SevenNet-l3i5+D3(BJ) (machine-learned potential) gives InGa3Al4N8 (P1) a GaAlN2–InAlN2 mixing energy (Cm endmembers as reference) of 13.55 meV/atom.
HSE06@PBE predicts that Cs2Pt3Se4 (Fmmm) has a calculated energy gap of 2.2 eV.